Simulation summary

α-quartz SiO$_2$, substitutional beryllium impurity at the silicon site, charge -1, spin 1/2, about C1 symmetry, nucleus: Si with 4 O at 1.61 to 1.63 Å, 3.51 Å from the atom with the most spin by r²SCAN on HSE06 geometries => net spin on the atom (in its Voronoi cell) 0.003 electrons
monoclinic HfO2 in P21/c, C on O's site next to a vacancy of O, charge -1, spin 1/2, on the O site with 4 Hf at a mean 2.20 Å and the O site with 3 Hf at a mean 2.08 Å, about C1 symmetry, nucleus: Hf with 6 O at 2.03 to 2.24 Å, with the most spin by hybrid DFT (HSE06) => net spin on the atom (in its Voronoi cell) 0.325 electrons, net s spin on the atom (in its PAW sphere) 0.007 electrons, net p spin on the atom (in its PAW sphere) 0.009 electrons, net d spin on the atom (in its PAW sphere) 0.138 electrons
Si, iridium interstitial, charge 0, spin 1/2, about Cs symmetry, nucleus: Si with 4 Si at 2.33 to 2.37 Å, 2.33 Å from the atom with the most spin by PBEsol on HSE06 geometries => net spin on the atom (in its Voronoi cell) 0.013 electrons
beta-Si3N4 in P63/m, As on N's site, charge +1, spin 1/2, on the N site with 3 Si at a mean 1.73 Å, about C3h symmetry, nucleus: Si with 4 N at 1.73 to 1.77 Å, 3.38 Å from the atom with the most spin, mean of 6 alike by DD-PBE0 on HSE06 geometries (remark: this charge is never the stable one) => net spin on the atom (in its Voronoi cell) 0.001 electrons
β-SiC, silicon vacancy, 3C polytype, charge -1, spin 3/2, about Td symmetry, nucleus: Si with 4 C at 1.88 to 1.89 Å, 4.65 Å from the atom with the most spin, mean of 12 alike by PBEsol on HSE06 geometries => net spin on the atom (in its Voronoi cell) 0.005 electrons